Calculated properties

At the LDA level, MgZn3Y2Si4 (Fmmm) shows a formation energy of -0.4 eV atom⁻¹.